DFT results

## bare (0001) β-Si3N4, C atom (bonded to H and 2 C, and to Si of the surface; C-C 1.55 to 1.57 Å, C-surface Si 1.84 Å) of intact adsorbed aniline, coverage 0.67 per nm²
PBEsol ΔSCF on r2SCAN+rVV10 geometries results
remark: its lab check passed, but had no case like this; the surface is metastable, as it has a lower form
core-level C 1s binding energy (from the vacuum level of the adsorbate-free surface, calibrated to one measured line): 290.18 eV

## formation of RhO* and hfac* from RhO(hfac)* on the Rh(211) substrate, hfac: hexafluoroacetylacetonate
rev-vdW-DF2 results
remark: this method puts whole depositions too far uphill
reaction energy (each species adsorbed separately): -0.13 eV

## gas-phase reaction Hf(CH3O)3Cp + HOSiH2OSiH2OH → Hf(OSiH2OSiH2OH)(CH3O)3 + CpH, second reactant: a molecular model of a pair of neighbouring silanols; surface modeled: silica
transition-state theory with Eckart tunneling on ωB97M-V//ωB97X-D3(BJ) results
remark: not checked against measurements; a proton relay through the neighboring OH wasn't searched, and can be far lower; another of the model's groups binds in the highest saddle, which may lie too low
log10 of the rate constant in cm³ molecule⁻¹ s⁻¹ (100 °C, high-pressure limit): -16.6
log10 of the rate constant in cm³ molecule⁻¹ s⁻¹ (200 °C, high-pressure limit): -16.7
log10 of the rate constant in cm³ molecule⁻¹ s⁻¹ (300 °C, high-pressure limit): -16.7
log10 of the rate constant in cm³ molecule⁻¹ s⁻¹ (400 °C, high-pressure limit): -16.7

## bare Co(0001) slab, C atom (in C5MoO5; bonded to O and Mo, and to 3 Co of the surface; one of 2 alike) of reacted Mo(CO)6 (split into C5MoO5 (on Co) and CO (on Co)), coverage 1.19 per nm²
r2SCAN ΔSCF on r2SCAN+rVV10 geometries results
remark: its lab check passed, but had no case like this; other products may be lower
core-level C 1s binding energy (from the Fermi level, calibrated to one measured line): 285.14 eV

## bare Ru(0001), Mo atom (in Cl3Mo; bonded to 3 Cl, and to 3 Ru of the surface) of the adsorbed product of the step MoCl4* → MoCl3* + Cl* (earlier: MoCl5 dissociates at its bond to Cl), coverage 0.99 per nm²
PBEsol ΔSCF on r2SCAN+rVV10 geometries results
remark: its lab check passed, but had no case like this; its calibration, in a metal, may not carry over; the product may have lower forms; less sure for a transition metal in a compound
core-level Mo 3d5/2 binding energy (from the Fermi level, calibrated to one measured line): 228.18 eV

## Si dangling bond (backed by two N and one O) with added H near the interface of Si4O5N2 on Si(001), 1.9 Å into the amorphous Si4O5N2 from interface 1
r²SCAN results
remark: one site in one model; a lower structure may be missing; not checked against measurements
passivation reaction energy (negative if exothermic) exchanging atoms with H2 molecules (Fermi level at mid-gap of Si): -1.46 eV

## tetragonal P42/nmc HfO2 with Si substituting 6.25% of the cations, clamped to the polar phase's (111) plane at +3% biaxial strain, in its own lowest orientation, one quasi-random Hf30Si2O64 cell
HSE06 on r2SCAN+rVV10 geometries results
remark: not checked against measurements; the tetragonal cell is distorted, and is tetragonal only on average
theoretical band gap (counting any defect levels): 6.1 eV

## p(2×2) asymmetric-dimer reconstruction of clean Si(100), Si atom (in H8NSi3; bonded to 3 H and N; Si-N 1.75 Å) of reacted trisilylamine (split into H8NSi3 (on Si) and H (on Si)), coverage 0.85 per nm²
HSE06 ΔSCF on r2SCAN+rVV10 geometries results
remark: its lab check passed, but had no case like this; other products may be lower
core-level Si 2p3/2 binding energy (from the vacuum level of the adsorbate-free surface, calibrated to one measured line): 106.66 eV
core-level Si 2p3/2 binding-energy shift (relative to the substrate's own line): 2.37 eV

## wurtzite AlN (P63mc), Vac_Al, charge 0, spin 3/2, about C3v symmetry, nucleus: Al with 4 N at 1.86 to 1.91 Å, 3.13 Å from the atom with the most spin, mean of 3 alike
DD-PBE0 on HSE06 geometries results
remark: the isotropic part lacks core polarization
isotropic ²⁷Al hyperfine coupling a: -6.76 MHz
axial ²⁷Al hyperfine coupling b (A∥ = a + 2b): 0.33 MHz

## TaI4 on Si-terminated TaSi2(10-12)
RPBE//rev-vdW-DF2 results
remark: the same calculation in rev-vdW-DF2 missed its lab check
adsorption energy (negative if bound): -1.95 eV
formation energy (against Ta(s), HI(g) and H2(g)): -4.12 eV

## the reaction Ru(PF3)2* → Ru(PF3)* + PF3* on Ru/Si-terminated CsCl-type RuSi(110)
RPBE//rev-vdW-DF2 results
remark: this method puts whole depositions too far uphill
reaction energy (each species adsorbed separately): 0.26 eV

## GaN (P63mc) with Se on 2.78% of the N sites (1.2×10²¹ cm⁻³), periodic array of neutral dopants, at the undoped r2SCAN lattice, no spin-orbit coupling
HSE06 on r2SCAN geometries results
remark: not checked against measurements
band velocity relative to the undoped band's (corrected for the array's band folding, at the Fermi surface): 1.01
spectral weight kept by the unfolded band (at the Fermi surface): 93 %
share of the band on Se (at the Fermi surface): 0.7 %
share of the band on the replaced atom before doping (at the Fermi surface): 1.8 %